We ran r²SCAN+D3(BJ)-ATM on thortveitite-type Sc2Ge2O7 (C2/m) (+3% biaxial strain in the (100) plane) and found that its average high-frequency dielectric constant is 3.583 and its mean long-wavelength refractive index is 1.893. When unstrained Sc2Ge2O7 (C2/m) is measured, the refractive index is 1.847.

When kesterite Ag<sub>2</sub>ZnSiS<sub>4</sub> ([110] axis strained by +1.6%, remaining dimensions unchanged) is calculated with HSE06, the calculated E<sub>gap</sub> is 2.73 eV. In experiments on unstrained Ag2ZnSiS4 (Pc), the optical gap is 3.28 eV.